Simulation summary

Formula & Space group & Case & Theory & Result \\
\hline
KS8 & I4/mmm & - & LDA & mean density of states in a window of roughly ±0.2 eV centred on EF 0.466 states/eV per atom \\
Ni4N & Pm-3m & - & LDA & mean density of states in a window of roughly ±0.2 eV centred on EF 1.627 states/eV per atom; spin polarisation in the vicinity of the Fermi level -32.02 %; largest local spin magnetic moment μ_spin 0.576 μ_B \\
NbS & No. 187 & (10-10) biaxial strain, ε = +2% & r2SCAN+rVV10 & mean density of states in a window of roughly ±0.2 eV centred on EF 0.620 states/eV per atom; Fermi velocity averaged over the Fermi surface 5.734 10⁵ m/s; total energy per atom referenced to zero strain 13.46 meV atom⁻¹; average in-plane stress (σxx + σyy)/2 (tensile > 0) 6.995 GPa \\
Sr2MnO2F2 & I4/mmm & on the lattice of Sr2CuO2F2 & MS-B86bl & mean density of states in a window of roughly ±0.2 eV centred on EF 0.265 states/eV per atom; spin polarisation in the vicinity of the Fermi level -87.69 %; largest local spin magnetic moment μ_spin 2.829 μ_B \\
HfNiCuIn & No. 216 & - & PBEsol & mean density of states in a window of roughly ±0.2 eV centred on EF 0.421 states/eV per atom; Fermi velocity averaged over the Fermi surface 4.391 10⁵ m/s; polycrystalline shear modulus in the Voigt-Reuss-Hill approximation 58.50 GPa; VRH Young's modulus 155.5 GPa; elastic tensor component C11 194.8 GPa; elastic tensor component C12 129.8 GPa \\
InZnAs2 & No. 10 & - & r2SCAN+SOC & mean density of states in a window of roughly ±0.2 eV centred on EF 0.376 states/eV per atom; Fermi velocity averaged over the Fermi surface 8.018 10⁵ m/s \\
C49 ZrSi2 & - & under 12 GPa pressure & LDA & mean density of states in a window of roughly ±0.2 eV centred on EF 0.186 states/eV per atom \\
BaLaCu2Sb2 & P-3m1 & - & rSCAN & mean density of states in a window of roughly ±0.2 eV centred on EF 0.507 states/eV per atom \\